crystal & case & method & remark & result \\
\hline
pristine NiSi(010) in the Pnma setting, where b is the smallest lattice parameter & reaction Ru(EtCp)2 → C14H17Ru* + H* (by C-H scission; Ru(EtCp)2 = bis(ethylcyclopentadienyl)ruthenium) at a full inhibitor layer of aniline (bound by aniline → C6H6N* + H*; 2.7 per nm²), in-plane cell area 1.13 nm², pressure of the gas 10 Pa & transition-state theory on r2SCAN+rVV10 & not checked against measurements; from a constrained structure, not a true saddle; the slab has a lower form; the top may be a constrained point on the way into the layer; with estimated vibrations & lg(r$_{net}$ / s⁻¹) per site, competing pathways excluded, T = 150 °C -10.0; lg(r$_{net}$ / s⁻¹) per site, competing pathways excluded, T = 250 °C -8.3; lg(r$_{net}$ / s⁻¹) per site, competing pathways excluded, T = 350 °C -7.2 \\
OH-terminated amorphous SiO$_2$ (4.1 OH nm⁻²) & reaction CoCp(CO)2 → Co(C5H5)(CO)* + CO (CoCp(CO)2 = dicarbonyl(cyclopentadienyl)cobalt) at a full inhibitor layer of acetic acid (bound by AcOH + OH* → C2H3O2* + H2O; 3.4 per nm²), in-plane cell area 1.45 nm², pressure of the gas 10 Pa & transition-state theory on HSE06-D3(BJ)//r2SCAN+rVV10 & not checked against measurements; from a constrained structure, not a true saddle; one patch of a glass that a learned potential made; the slab has a lower form; with estimated vibrations & lg(r$_{net}$ / s⁻¹) per site, competing pathways excluded, T = 150 °C -18.8; lg(r$_{net}$ / s⁻¹) per site, competing pathways excluded, T = 250 °C -15.2; lg(r$_{net}$ / s⁻¹) per site, competing pathways excluded, T = 350 °C -12.8 \\
clean (111) surface of copper & reaction Rh(acac)3 → C15H20O6Rh* + H* (by C-H scission; Rh(acac)3 = tris(acetylacetonato)rhodium), in-plane cell area 1.48 nm², pressure of the gas 10 Pa & transition-state theory on r2SCAN+rVV10 & this method missed its lab check on sticking probabilities; a lower, reacted state exists; assumes that the H is carried off & lg(r$_{net}$ / s⁻¹) per site, competing pathways excluded, T = 150 °C 2.4; lg(r$_{net}$ / s⁻¹) per site, competing pathways excluded, T = 250 °C 1.3; lg(r$_{net}$ / s⁻¹) per site, competing pathways excluded, T = 350 °C 0.6; lg(r$_{net}$ / s⁻¹) per site, competing pathways excluded, T = 450 °C 0.1 \\
bare W(110) & reaction Hf(NMe2)4 → Hf(NMe2)3* + NMe2* (Hf(NMe2)4 = tetrakis(dimethylamido)hafnium) at a full inhibitor layer of (dimethylamino)dimethyl(octyl)silane (bound by SiMe2(nOct)(NMe2) → SiC11H26N* + CH3*; 1.3 per nm²), 1.48 nm² cell, gas at 10 Pa & transition-state theory on r2SCAN+rVV10 & not checked against measurements; a product has no bond to the surface, and might desorb; an unconfirmed saddle; includes a rearrangement of the surface; the inhibitors move aside, over an unknown barrier; the product can fall back, so it assumes a further step that takes 1 s; with estimated vibrations & lg(r$_{net}$ / s⁻¹) per site, competing pathways excluded, T = 150 °C -21.6; lg(r$_{net}$ / s⁻¹) per site, competing pathways excluded, T = 250 °C -19.0; lg(r$_{net}$ / s⁻¹) per site, competing pathways excluded, T = 350 °C -18.5 \\
Si(100)-(2×1) with one Si–NH$_2$ and one Si–H per dimer and all Si–NH$_2$ sites along the same edge of the row & reaction [C4H9S]* + HfCl4 → Cl* + [C4H9S]HfCl3 at a full inhibitor layer of butanethiol (bound by BuSH + NH2* → C4H9S* + NH3; 3.4 per nm²), in-plane cell area 1.18 nm², pressure of the gas 10 Pa & transition-state theory on ωB97M-V//r2SCAN+rVV10 & not checked against measurements; an unconfirmed saddle; the separated products may be too high; with estimated vibrations & lg(r$_{net}$ / s⁻¹) per site, competing pathways excluded, T = 150 °C -5.7; lg(r$_{net}$ / s⁻¹) per site, competing pathways excluded, T = 250 °C -4.6; lg(r$_{net}$ / s⁻¹) per site, competing pathways excluded, T = 350 °C -3.9 \\
clean (110) surface of molybdenum & reaction Ru(tmm)(CO)3 → Ru(tmm)(CO)2* + CO* (Ru(tmm)(CO)3 = tricarbonyl(trimethylenemethane)ruthenium) at a full inhibitor layer of trimethoxy(propyl)silane (bound by Si(nPr)(OMe)3 → SiC5H13O2* + CH2O* + ½ H2; 2.0 per nm²), in-plane cell area 1.54 nm², pressure of the gas 10 Pa & transition-state theory on r2SCAN+rVV10 & not checked against measurements; from a constrained structure, not a true saddle; the inhibitors move aside, over an unknown barrier; the product can fall back, so it assumes a further step that takes 1 s; the top may be a constrained point on the way into the layer; with estimated vibrations & lg(r$_{net}$ / s⁻¹) per site, competing pathways excluded, T = 150 °C -5.8; lg(r$_{net}$ / s⁻¹) per site, competing pathways excluded, T = 250 °C -5.2 \\
aminated (001) surface of monoclinic HfO$_2$ with bridging NH$_2$ and OH densities of 3.8 and 3.8 nm⁻², respectively & reaction O-H* + HfCl4 → O-HfCl3* + HCl at a full inhibitor layer of aniline (bound by aniline + NH2* → C6H6N* + NH3; 3.8 per nm²), in-plane cell area 1.06 nm², pressure of the gas 10 Pa & transition-state theory on optB88-vdW//r2SCAN+rVV10 & not checked against measurements; from a constrained structure, not a true saddle; the slab has a lower form; the true top may be higher; with estimated vibrations & lg(r$_{net}$ / s⁻¹) per site, competing pathways excluded, T = 150 °C -17.6; lg(r$_{net}$ / s⁻¹) per site, competing pathways excluded, T = 250 °C -14.4; lg(r$_{net}$ / s⁻¹) per site, competing pathways excluded, T = 350 °C -12.2 \\
4H-SiC(0001) with 1 ML of H (one atop each surface Si) & reaction Ru(tmm)(CO)3 → Ru(tmm)(CO)2* + CO (Ru(tmm)(CO)3 = tricarbonyl(trimethylenemethane)ruthenium), in-plane cell area 0.98 nm², pressure of the gas 10 Pa & transition-state theory on r2SCAN+rVV10 & this method missed its lab check on sticking probabilities; on the hexagonally stacked one of this polytype's two terraces & lg(r$_{net}$ / s⁻¹) per site, competing pathways excluded, T = 150 °C -18.7; lg(r$_{net}$ / s⁻¹) per site, competing pathways excluded, T = 250 °C -14.9; lg(r$_{net}$ / s⁻¹) per site, competing pathways excluded, T = 350 °C -12.3; lg(r$_{net}$ / s⁻¹) per site, competing pathways excluded, T = 450 °C -10.4 \\
OH-terminated amorphous Ta$_2$O$_5$ (4.7 OH nm⁻²) & reaction Ru(tmm)(CO)3 → Ru(tmm)(CO)2* + CO (Ru(tmm)(CO)3 = tricarbonyl(trimethylenemethane)ruthenium) at a full inhibitor layer of butylphosphonic acid (bound by BuPO3H2 + OH* → PC4H10O3* + H2O; 4.7 per nm²), in-plane cell area 1.27 nm², pressure of the gas 10 Pa & transition-state theory on ωB97M-V//r2SCAN+rVV10 & not checked against measurements; a structure isn't fully relaxed; from a constrained structure, not a true saddle; one patch of a glass that a learned potential made; other bonds change too; the final products' energy is unknown; the inhibitors move aside, over an unknown barrier; the slab has a lower form; with estimated vibrations & lg(r$_{net}$ / s⁻¹) per site, competing pathways excluded, T = 150 °C -113.4; lg(r$_{net}$ / s⁻¹) per site, competing pathways excluded, T = 250 °C -91.9; lg(r$_{net}$ / s⁻¹) per site, competing pathways excluded, T = 350 °C -77.2 \\
Co native oxide surface model: wurtzite CoO(0001), 5.7 OH/nm², all bridging & reaction [C6H6N]* + Ru(EtCp)2 → EtCp* + [C6H6N]Ru(EtCp) (Ru(EtCp)2 = bis(ethylcyclopentadienyl)ruthenium) at a full inhibitor layer of aniline (bound by aniline + OH* → C6H6N* + H2O; 3.6 per nm²), less one molecule per cell,, in-plane cell area 1.40 nm², pressure of the gas 10 Pa & transition-state theory on HSE06-D3(BJ)//r2SCAN+rVV10 & not checked against measurements; from a constrained structure, not a true saddle; with estimated vibrations & lg(r$_{net}$ / s⁻¹) per site, competing pathways excluded, T = 150 °C -32.0; lg(r$_{net}$ / s⁻¹) per site, competing pathways excluded, T = 250 °C -25.3; lg(r$_{net}$ / s⁻¹) per site, competing pathways excluded, T = 350 °C -20.9 \\
model native oxide of Mo: a-MoO$_3$, 4.1 OH nm⁻² & reaction O-H* + MoCl5 → O-MoCl4* + HCl at a full inhibitor layer of bis(dimethylamino)dimethylsilane (bound by SiMe2(NMe2)2 + H* → SiC4H12N* + C2H7N; 2.0 per nm²), less one molecule per cell,, in-plane cell area 1.46 nm², pressure of the gas 10 Pa & transition-state theory on r2SCAN+rVV10 & not checked against measurements; from a constrained structure, not a true saddle; one patch of a glass that a learned potential made; the reference layer relaxed to a lower form; the top may be a constrained point on the way into the layer; with estimated vibrations & lg(r$_{net}$ / s⁻¹) per site, competing pathways excluded, T = 250 °C 4.1; lg(r$_{net}$ / s⁻¹) per site, competing pathways excluded, T = 400 °C 4.1; lg(r$_{net}$ / s⁻¹) per site, competing pathways excluded, T = 550 °C 4.0 \\
clean (111) surface of platinum & reaction [C2H3O2]* + MoO2Cl2 → Cl* + [C2H3O2]MoO2Cl* at a full inhibitor layer of acetic acid (bound by AcOH → C2H3O2* + ½ H2; 7.2 per nm²), in-plane cell area 1.67 nm², pressure of the gas 10 Pa & transition-state theory on r2SCAN+rVV10 & not checked against measurements; a product has no bond to the surface, and might desorb; the product can fall back, so it assumes a further step that takes 1 s; with estimated vibrations & lg(r$_{net}$ / s⁻¹) per site, competing pathways excluded, T = 250 °C -10.5; lg(r$_{net}$ / s⁻¹) per site, competing pathways excluded, T = 400 °C -10.7; lg(r$_{net}$ / s⁻¹) per site, competing pathways excluded, T = 550 °C -11.1 \\
TiN (100), bare & reaction [C3H4F3S]* + Ru(EtCp)2 → EtCp* + [C3H4F3S]Ru(EtCp) (Ru(EtCp)2 = bis(ethylcyclopentadienyl)ruthenium) at a full inhibitor layer of CF3C2H4SH (bound by CF3C2H4SH → C3H4SF3* + ½ H2; 5.6 per nm²), in-plane cell area 1.78 nm², pressure of the gas 10 Pa & transition-state theory on optB88-vdW//r2SCAN+rVV10 & not checked against measurements; from a constrained structure, not a true saddle; the final products' energy is unknown; with estimated vibrations & lg(r$_{net}$ / s⁻¹) per site, competing pathways excluded, T = 150 °C -139.9; lg(r$_{net}$ / s⁻¹) per site, competing pathways excluded, T = 250 °C -113.3; lg(r$_{net}$ / s⁻¹) per site, competing pathways excluded, T = 350 °C -95.2 \\
clean (0001) surface of ruthenium & reaction C4H11O3Si* + H2 → Si(nBu)(OH)3 + H* at a full inhibitor layer of butyltrihydroxysilane (bound by Si(nBu)(OH)3 → SiC4H11O3* + ½ H2; 5.1 per nm²), in-plane cell area 1.57 nm², pressure of the gas 10 Pa & transition-state theory on rev-vdW-DF2//r2SCAN+rVV10 & r2SCAN+rVV10 missed its lab check on layers' densities and losses; other bonds change too & lg(r$_{net}$ / s⁻¹) per site, competing pathways excluded, T = 150 °C -5.7; lg(r$_{net}$ / s⁻¹) per site, competing pathways excluded, T = 250 °C -3.0; lg(r$_{net}$ / s⁻¹) per site, competing pathways excluded, T = 350 °C -2.1; lg(r$_{net}$ / s⁻¹) per site, competing pathways excluded, T = 450 °C -1.4 \\
bare WC(0001), ending in W & reaction Hf(NMe2)4 → C8H23HfN4* + H* (by C-H scission; Hf(NMe2)4 = tetrakis(dimethylamido)hafnium) at a full inhibitor layer of aniline (bound by aniline → C6H6N* + ½ H2; 3.4 per nm²), 0.88 nm² cell, gas at 10 Pa & transition-state theory on r2SCAN+rVV10 & not checked against measurements; crowded by its periodic images; from a constrained structure, not a true saddle; the final products' energy is unknown; the layer has a lower form; with estimated vibrations & lg(r$_{net}$ / s⁻¹) per site, competing pathways excluded, T = 150 °C -20.2; lg(r$_{net}$ / s⁻¹) per site, competing pathways excluded, T = 250 °C -17.7; lg(r$_{net}$ / s⁻¹) per site, competing pathways excluded, T = 350 °C -15.9 \\
bare cubic TaN(100), distorted & reaction [C6H6N]* + Ta(NMe2)5 → NMe2* + [C6H6N]Ta(NMe2)4* (Ta(NMe2)5 = pentakis(dimethylamido)tantalum) at a full inhibitor layer of aniline (bound by aniline → C6H6N* + ½ H2; 3.9 per nm²), 1.54 nm² cell, gas at 10 Pa & transition-state theory on r2SCAN+rVV10 & not checked against measurements; from a constrained structure, not a true saddle; its electronic state is in doubt; the final products' energy is unknown; the ideal slab's distortion is peculiar to this cell; with estimated vibrations & lg(r$_{net}$ / s⁻¹) per site, competing pathways excluded, T = 150 °C -89.0; lg(r$_{net}$ / s⁻¹) per site, competing pathways excluded, T = 250 °C -73.1; lg(r$_{net}$ / s⁻¹) per site, competing pathways excluded, T = 350 °C -62.2 \\